Computed values

With DFT-r2SCAN, we obtain for W-site Ti in 2H-WSe2 (2H polytype, at the measured lattice, charge -2, atom: Se with 1 Ti at 2.52 Å and 2 W at 2.53 Å, 2.5 Å from the defect) a net Bader charge on Se in the ground state of -0.66 e and a defect-induced change in the Bader charge on selenium of -0.12 e.